Within r2SCAN+rVV10, triclinic C8H12FNO4S [P-1] is found to have an elastic stiffness constant C11 of 27.5 GPa, an elastic stiffness constant C12 of 12.3 GPa, an elastic stiffness constant C13 of 9.5 GPa, an elastic stiffness constant C22 of 24.9 GPa, an elastic stiffness constant C23 of 9.1 GPa and an elastic stiffness constant C33 of 18.1 GPa.
Within r²SCAN, full-Heusler Ru2TaGa is found to have an elastic stiffness constant C11 of 440 GPa, an elastic stiffness constant C12 of 175 GPa and an elastic stiffness constant C44 of 140 GPa.
tetragonal Sr2Rh7P6 [P-42_1m] was studied in r²SCAN, where its elastic stiffness constant C11 equals 235 GPa, its elastic stiffness constant C12 equals 104 GPa, its elastic stiffness constant C13 equals 97.4 GPa, its elastic stiffness constant C33 equals 209 GPa, its elastic stiffness constant C44 equals 68.4 GPa and its elastic stiffness constant C66 equals 48.3 GPa.
Within r2SCAN+rVV10, monoclinic Nd2(XeF2)5(AsF6)6 [C2/m] is found to have an elastic stiffness constant C44 of 4.3 GPa, an elastic stiffness constant C55 of 11.1 GPa, an elastic stiffness constant C66 of 4.7 GPa, an elastic stiffness constant C15 of -4.4 GPa, an elastic stiffness constant C25 of 0.1 GPa and an elastic stiffness constant C35 of -1.5 GPa.